Simulation summary

At the RPBE//rev-vdW-DF2 level, the reaction SiH2Cl2* → SiHCl2* + H* on Ru/Si-terminated CsCl-type RuSi(110) precovered with 16.5 Ru per nm² (0.97 nm² cell) (remark: the surface itself rearranges; the program warned about an electronic state; an adsorbed state may be short-lived; no saddle was found on the path; further bonds break past the saddle; the top lies below the separated reactants or products) shows an energy of the proposed path's top above the separately adsorbed products of 1.77 eV.
At the RPBE//rev-vdW-DF2 level, the splitting of surface-bound Si3H8 into adsorbed SiH3SiH2SiH2 and one hydrogen adatom on the silicon-terminated (10-12) face of NbSi2 precovered with 9.1 chlorine atoms per square nanometer (lateral cell area: 1.53 nm²) (remark: the surface itself rearranges; the layer rearranges into a lower form than its reference; the layer rearranges into a higher form than its reference, and a lower one may exist; the layer has a lower arrangement that the search missed; the search may have missed a lower arrangement of the layer; may include a further rebuilding of the surface; the barrier may be far too high, as the top wasn't joined to the reactant; getting through the layer probably has a higher barrier; no saddle, as the path falls straight to the products; further bonds break past the saddle) shows an energy of the proposed path's top above the separately adsorbed products of 1.95 eV.
At the optB88-vdW//rev-vdW-DF2 level, the dissociation of adsorbed O3 into adsorbed O2 and O on the Ru(0001) surface precovered with 1.9 MeCp ligands per nm² (lateral cell area: 1.59 nm²) (remark: the same calculation in rev-vdW-DF2 missed its lab check on clean surfaces' barriers; an adsorbed state may be short-lived; no saddle, as the path falls straight to the products; a reactant or product has no intact minimum) shows an energy of the proposed path's top above the separately adsorbed products of 2.78 eV.
According to r2SCAN+rVV10//rev-vdW-DF2, the reaction SiH4* → SiH3* + H* on Ni-terminated δ-Ni2Si(100) (axes b < a < c) precovered with 5.7 CO per nm² (1.05 nm² cell) (remark: the same calculation in rev-vdW-DF2 missed its lab check on clean surfaces' barriers; the layer rearranges into a higher form than its reference, and a lower one may exist; no saddle was found on the path) has an energy of the proposed path's top above the separately adsorbed products of 0.09 eV, an energy of the proposed path's top relative to the gas-phase reactant of -1.51 eV and an energy of the proposed path's top less that on the clean surface, both relative to the gas of 0.35 eV.
At the optB88-vdW//rev-vdW-DF2 level, the decomposition of surface-bound N2O to surface-bound NO and N on Mo(110) with 4.5 coadsorbed N(CH3)2 per nm² (lateral cell area: 1.12 nm²) (remark: the same calculation in rev-vdW-DF2 missed its lab check on clean surfaces' barriers; the layer rearranges into a higher form than its reference, and a lower one may exist; no saddle, as the path falls straight to the products) shows an energy of the proposed path's top above the separately adsorbed products of 2.53 eV.
At the optB88-vdW//rev-vdW-DF2 level, the reaction SiH3Cl* → SiH2Cl* + H* on Ni/Si-terminated NiSi(111) precovered with 1.3 iPr-amd per nm² (1.54 nm² cell, iPr-amd: N,N'-diisopropylacetamidinate) (remark: the same calculation in rev-vdW-DF2 missed its lab check on clean surfaces' barriers; getting through the layer probably has a higher barrier; no saddle, as the path falls straight to the products) shows an energy of the proposed path's top above the separately adsorbed products of 1.29 eV and an energy of the proposed path's top relative to the gas-phase reactant of -0.29 eV.
According to r2SCAN+rVV10//rev-vdW-DF2, adsorbed O3 → adsorbed O2 + adsorbed O on Ir(111) bearing 2.5 Me-amd ligands per nm² (1.61 nm² cell, Me-amd: N,N'-dimethylacetamidinate) (remark: the same calculation in rev-vdW-DF2 missed its lab check on clean surfaces' barriers; an adsorbed state may be short-lived; no saddle was found on the path) has an energy of the proposed path's top above the separately adsorbed products of 2.24 eV.
At the r2SCAN+rVV10//rev-vdW-DF2 level, the reaction SiH2I2* → SiHI2* + H* on Si-terminated TaSi2(10-12) precovered with 7.9 Br per nm² (1.53 nm² cell) (remark: the same calculation in rev-vdW-DF2 missed its lab check on clean surfaces' barriers; the surface itself rearranges; the layer has a lower arrangement that the search missed; the layer rearranges into a higher form than its reference, and a lower one may exist; may include a further rebuilding of the surface; the barrier may be far too high, as the top wasn't joined to the reactant; no saddle, as the path falls straight to the products) shows an energy of the proposed path's top above the separately adsorbed products of 1.83 eV.
According to optB88-vdW//rev-vdW-DF2, the reaction Al(CH3)3* → Al(CH3)2* + CH3* on Al/Ir-terminated IrAl(110) precovered with 15.6 Ir per nm² (1.02 nm² cell) (remark: the same calculation in rev-vdW-DF2 missed its lab check on clean surfaces' barriers; an adsorbed state may be short-lived; no saddle, as the path falls straight to the products; a reactant or product has no intact minimum) has an energy of the proposed path's top above the separately adsorbed products of 0.31 eV.